Simulation summary

crystal	symmetry	case	functional	remark	result
Ti2CaO4	#63	Fe replacing Ca (Fe_Ca), 1 out of 6	HSE06	-	cell spin magnetic moment 4 μ_B; largest on-site spin moment 3.538 μ_B
Mg2SiO4	#164	Fe replacing Si (Fe_Si), 1 out of 6	PBEsol+U	-	cell spin magnetic moment 4 μ_B; largest on-site spin moment 3.631 μ_B
ZnBe3Se4	#215	Cu replacing Zn (Cu_Zn), 1 out of 8	LDA	doubtful	cell spin magnetic moment 0.080 μ_B; largest on-site spin moment 0.025 μ_B
thortveitite-type Mn2P2O7	#12	Bi replacing Mn (Bi_Mn), 1 out of 8	LDA	not the ground state	cell spin magnetic moment 36 μ_B; largest on-site spin moment 4.839 μ_B
PtBr2I2	#65	Se replacing I (Se_I), 1 out of 10	r²SCAN+D3(BJ)-ATM	-	cell spin magnetic moment 1 μ_B; largest on-site spin moment 0.561 μ_B
Ba3SiO5	#140	Br replacing O (Br_O) (next to 6 Ba), 1 out of 20	PBEsol	doubtful: the moment doesn't fit the electron count, so bands are partly filled on this k-mesh	cell spin magnetic moment 0.716 μ_B; largest on-site spin moment 0.021 μ_B
Al4Ga3P6As	#8	neutral Ga-site vacancy (V_Ga) (site 1 of 3), 28-site supercell	r2SCAN	doubtful: the moment doesn't fit the electron count, so bands are partly filled on this k-mesh	cell spin magnetic moment 2.185 μ_B; largest on-site spin moment 0.397 μ_B
A-type Y2O3	#164	Nb replacing Y (Nb_Y), 1 out of 18	LDA	-	cell spin magnetic moment 2 μ_B; largest on-site spin moment 1.408 μ_B
IrLa2NaO6	#14	neutral Li at an interstitial site (Li_i), 40-site supercell	r²SCAN+D3(BJ)	-	cell spin magnetic moment 7 μ_B; largest on-site spin moment 0.929 μ_B
Co7FeNb8Si8	#115	large pair separation	r²SCAN+rVV10	-	cell spin magnetic moment 2 μ_B; largest on-site spin moment 1.130 μ_B; defect pairing energy (negative when pairing is favourable) -0.142 eV
SnTi4Te8	#166	neutral N at an interstitial site (N_i), 26-site supercell	vdW-DF2	doubtful: the moment doesn't fit the electron count, so bands are partly filled on this k-mesh	cell spin magnetic moment 0.675 μ_B; largest on-site spin moment 0.349 μ_B
NbKRb2O4	#121	Ba replacing K (Ba_K), 1 out of 4	sX-LDA	doubtful	cell spin magnetic moment 0.492 μ_B; largest on-site spin moment 0.046 μ_B
ZnHgCd2Te4	#6	neutral Hg-site vacancy (V_Hg), 32-site supercell	r2SCAN	doubtful: the moment doesn't fit the electron count, so bands are partly filled on this k-mesh	cell spin magnetic moment 0.752 μ_B; largest on-site spin moment 0.108 μ_B
TiMg6O8	#225	neutral Ti self-interstitial (Ti_i), 30-site supercell	r2SCAN	doubtful	cell spin magnetic moment 2 μ_B
CuPtF6	P-1	Cr substituting for Pt, 1 in 6	mBEEF	-	cell spin magnetic moment 8 μ_B; largest on-site spin moment 2.036 μ_B
Sr4Zn3F14	P-62m	S substituting for F (site 4 of 4), 1 in 28	PBEsol	-	cell spin magnetic moment 1 μ_B; largest on-site spin moment 0.545 μ_B
FeLa2LiO6	#148	Ag replacing Fe (Ag_Fe), 1 out of 4	PBEsol+U	not the ground state	cell spin magnetic moment 9 μ_B; largest on-site spin moment 2.817 μ_B
6H-perovskite Ru2Ba3NaO9	-	Sb replacing Ru (Sb_Ru), 1 out of 4	SOGGA11-X	not the ground state	cell spin magnetic moment 7 μ_B; largest on-site spin moment 1.763 μ_B
scheelite-type VYO4	-	Pd replacing vanadium (Pd_V), 1 out of 8	r²SCAN+rVV10	-	cell spin magnetic moment 1 μ_B; largest on-site spin moment 0.309 μ_B
α-V2Zn3O8	-	Fe replacing vanadium (Fe_V), 1 out of 4	r2SCAN	-	cell spin magnetic moment 3 μ_B; largest on-site spin moment 2.202 μ_B
CrMgRbF6	#149	Mn replacing Cr (Mn_Cr), 1 out of 6	PBEsol	-	cell spin magnetic moment 19 μ_B; largest on-site spin moment 3.331 μ_B
Hf4ZrS10	P-3m1	Ta substituting for Hf (site 2 of 2), 1 in 12	mBEEF	doubtful: the moment doesn't fit the electron count, so bands are partly filled on this k-mesh	cell spin magnetic moment 0.873 μ_B; largest on-site spin moment 0.421 μ_B
NiCoCuO4	#74	neutral Ni on the Co site (Ni_Co), 28-site supercell	PBEsol	doubtful	cell spin magnetic moment 0.151 μ_B; largest on-site spin moment 0.033 μ_B
Bi2CN17	#1	closely spaced dopants	LDA	-	cell spin magnetic moment 2 μ_B; largest on-site spin moment 1.168 μ_B